DFT results

| formula | case | theory | remark | interatomic screening function at 2.4 Å separation | interatomic screening function at 2.6 Å separation | interatomic screening function at 2.8 Å separation | interatomic screening function at 3 Å separation | interatomic screening function at 3.25 Å separation | interatomic screening function at 3.5 Å separation |
|---|---|---|---|---|---|---|---|---|---|
| free pair of neutral cadmium and barium atoms | lowest state found, E_int/Vnn, with Vnn the nuclear repulsion energy | scalar-relativistic r2SCAN | not checked against measurements | 0.000128 | 7.48e-05 | 3.55e-05 | 1.34e-05 | 1.91e-06 | -8.46e-06 |